DFT results

When CsGaBiH in P3m1, #156 is calculated with DFT (PBEsol), the elastic constant C44 is 12.95 GPa, the Poisson's ratio (Hill average) is 0.267, the longitudinal speed of sound in a polycrystal is 2.610 km/s, the transverse speed of sound in a polycrystal is 1.472 km/s and the elastic Debye temperature is 158.7 K.